r2SCAN with independent particles and HSE06's gap, at 589 nm predicts that monoclinic LaO$_{5}$Tc in Cc, No. 9 has a birefringence Δn at 589 nm for a photon energy below the direct gap of 0.442 and a n at 589 nm (for ħω < direct E$_{g}$) of 2.49. r2SCAN with independent particles and HSE06's gap, at 589 nm gives rhombohedral In$_{2}$NbO$_{6}$Ta in R3, No. 146 a birefringence Δn at 589 nm for a photon energy below the direct gap of 0.024 and a n at 589 nm (for ħω < direct E$_{g}$) of 2.33. r2SCAN with independent particles and HSE06's gap, at 589 nm predicts that triclinic Be$_{4}$H$_{21}$Si$_{11}$ in P$\bar{1}$, No. 2 has a birefringence Δn at 589 nm for a photon energy below the direct gap of 0.529 and a n at 589 nm (for ħω < direct E$_{g}$) of 2.08. r2SCAN with independent particles and HSE06's gap, at 589 nm predicts that KUS3 in Pnma has a birefringence Δn at 589 nm for a photon energy below the direct gap of 0.193 and a n at 589 nm (for ħω < direct E$_{g}$) of 2.56. r2SCAN+U with independent particles and r2SCAN+U's gap, at 589 nm predicts that tetragonal LiMoO$_{4}$Ti in P4$_{1}$22, No. 91 has a birefringence Δn at 589 nm for a photon energy below the direct gap of 0.010 and a n at 589 nm (for ħω < direct E$_{g}$) of 2.52. r2SCAN with independent particles and HSE06's gap, at 589 nm gives monoclinic BrF$_{3}$HSiY in Pm, No. 6 a birefringence Δn at 589 nm for a photon energy below the direct gap of 0.291 and a n at 589 nm (for ħω < direct E$_{g}$) of 1.80. r2SCAN with independent particles and G0W0's gap, at 589 nm gives AlSbO4 in I41md a birefringence Δn at 589 nm for a photon energy below the direct gap of 0.081 and a n at 589 nm (for ħω < direct E$_{g}$) of 1.83. r2SCAN+rVV10 with independent particles and HSE06's gap, at 589 nm predicts that triclinic Al$_{2}$Br$_{4}$Cl$_{2}$F$_{4}$H$_{14}$Mg$_{2}$O$_{14}$Zn$_{5}$ in P1, No. 1 has a birefringence Δn at 589 nm for a photon energy below the direct gap of 0.589. r2SCAN+rVV10 with independent particles and HSE06's gap, at 589 nm predicts that hexagonal DyHS in P6$_{3}$/mmc, No. 194 (remark: 4f levels left out) has a birefringence Δn at 589 nm for a photon energy below the direct gap of 0.104 and a n at 589 nm (for ħω < direct E$_{g}$) of 2.78. r2SCAN with independent particles and G0W0's gap, at 589 nm gives rhombohedral Dy$_{2}$S$_{3}$ in R$\bar{3}$c, No. 167 (remark: 4f levels left out) a birefringence Δn at 589 nm for a photon energy below the direct gap of 0.036 and a n at 589 nm (for ħω < direct E$_{g}$) of 2.35. r2SCAN with independent particles and HSE06's gap, at 589 nm gives cubic Ba$_{2}$O$_{6}$PoZr in Fm$\bar{3}$m, No. 225 a birefringence Δn at 589 nm for a photon energy below the direct gap of 0.000 and a n at 589 nm (for ħω < direct E$_{g}$) of 2.25. r2SCAN with independent particles and HSE06's gap, at 589 nm predicts that tetragonal MoO$_{4}$Sn in I4$_{1}$/a, No. 88 has a birefringence Δn at 589 nm for a photon energy below the direct gap of 0.418 and a n at 589 nm (for ħω < direct E$_{g}$) of 2.84. r2SCAN with independent particles and HSE06's gap, at 589 nm predicts that Ba2Pb2ZrO6 in R-3 has a birefringence Δn at 589 nm for a photon energy below the direct gap of 0.029 and a n at 589 nm (for ħω < direct E$_{g}$) of 2.09. r2SCAN+rVV10 with independent particles and HSE06's gap, at 589 nm gives monoclinic B$_{3}$CuI$_{2}$LiN$_{3}$ in P2, No. 3 a birefringence Δn at 589 nm for a photon energy below the direct gap of 0.131 and a n at 589 nm (for ħω < direct E$_{g}$) of 2.00. r2SCAN with independent particles and HSE06's gap, at 589 nm predicts that tetragonal CdNb$_{2}$O$_{8}$Tl$_{4}$ in P$\bar{4}$, No. 81 has a birefringence Δn at 589 nm for a photon energy below the direct gap of 0.150 and a n at 589 nm (for ħω < direct E$_{g}$) of 2.02. r2SCAN+rVV10 with independent particles and HSE06's gap, at 589 nm gives monoclinic Br$_{2}$Hg$_{2}$S$_{2}$Sn in P2$_{1}$/c, No. 14 a birefringence Δn at 589 nm for a photon energy below the direct gap of 0.088 and a n at 589 nm (for ħω < direct E$_{g}$) of 2.66. r2SCAN+U with independent particles and r2SCAN+U's gap, at 589 nm gives orthorhombic LaMoO$_{3}$ in Pnma, No. 62 a birefringence Δn at 589 nm for a photon energy below the direct gap of 0.045 and a n at 589 nm (for ħω < direct E$_{g}$) of 2.39. r2SCAN with independent particles and HSE06's gap, at 589 nm predicts that monoclinic Be$_{3}$F$_{6}$H$_{8}$Si$_{6}$ in C2, No. 5 has a birefringence Δn at 589 nm for a photon energy below the direct gap of 0.465 and a n at 589 nm (for ħω < direct E$_{g}$) of 1.91. r2SCAN with independent particles and HSE06's gap, at 589 nm predicts that schafarzikite-type O$_{4}$Sb$_{2}$Zn has a birefringence Δn at 589 nm for a photon energy below the direct gap of 0.069 and a n at 589 nm (for ħω < direct E$_{g}$) of 2.15. r2SCAN+rVV10 with independent particles and HSE06's gap, at 589 nm predicts that tetragonal BaLi$_{2}$S$_{4}$Sn in I$\bar{4}$2m, No. 121 has a birefringence Δn at 589 nm for a photon energy below the direct gap of 0.022 and a n at 589 nm (for ħω < direct E$_{g}$) of 2.26. r2SCAN with independent particles and G0W0's gap, at 589 nm predicts that orthorhombic Mg$_{6}$O$_{8}$W in Cmmm, No. 65 has a birefringence Δn at 589 nm for a photon energy below the direct gap of 0.363 and a n at 589 nm (for ħω < direct E$_{g}$) of 1.94. r2SCAN with independent particles and HSE06's gap, at 589 nm predicts that triclinic Hg$_{2}$Mo$_{2}$O$_{7}$ in P$\bar{1}$, No. 2 has a birefringence Δn at 589 nm for a photon energy below the direct gap of 0.527 and a n at 589 nm (for ħω < direct E$_{g}$) of 2.53. r2SCAN with independent particles and HSE06's gap, at 589 nm predicts that trigonal LaN$_{4}$NbZn$_{2}$ in P3$_{1}$21, No. 152 has a birefringence Δn at 589 nm for a photon energy below the direct gap of 0.009 and a n at 589 nm (for ħω < direct E$_{g}$) of 2.76. r2SCAN with independent particles and HSE06's gap, at 589 nm predicts that trigonal LaMgN$_{4}$NbZn in P3$_{1}$, No. 144 has a birefringence Δn at 589 nm for a photon energy below the direct gap of 0.005 and a n at 589 nm (for ħω < direct E$_{g}$) of 2.64.